| Compound | Space group | System | Functional | Remark | Result |
|---|---|---|---|---|---|
| 4H-SiC | - | nearest-neighbor N_C–O_C pair, hk configuration on the C sublattice, M = 0 μB (q = +1) and 1 μB (q = 0), metastable geometry in the +1 charge state | DD-r2SCAN | one charge is never the lowest (negative U); such values missed their lab check | energy released on relaxing charge state +1 from the equilibrium geometry of charge state 0 to its own 1.02 eV; Huang-Rhys parameter for charge state +1, from the relaxed geometry of charge state 0 22; effective harmonic phonon energy of the q = +1 potential energy curve in the +1/0 configuration coordinate diagram 44 meV; effective harmonic phonon energy of the q = 0 potential energy curve in the +1/0 configuration coordinate diagram 36 meV; full width at half maximum of the emission band at 0 K for hole capture at charge 0 0.36 eV |
| monoclinic HfO2 | P2_1/c | nearest-neighbor W_Hf–V_O pair, O sublattice position coordinated by 3 Hf atoms, mean separation 2.08 Å, total spin magnetization 3 μB (charge state -1), 2 μB (charge state -2) | HSE06 | the spin is unsure; such values missed their lab check | energy released on relaxing charge state -1 from the equilibrium geometry of charge state -2 to its own 0.98 eV; Huang-Rhys parameter for charge state -1, from the relaxed geometry of charge state -2 31; effective harmonic phonon energy of the q = -1 potential energy curve in the -1/-2 configuration coordinate diagram 25 meV; energy released on relaxing charge state -2 from the equilibrium geometry of charge state -1 to its own 1.01 eV; Huang-Rhys parameter for charge state -2, from the relaxed geometry of charge state -1 29; effective harmonic phonon energy of the q = -2 potential energy curve in the -1/-2 configuration coordinate diagram 29 meV |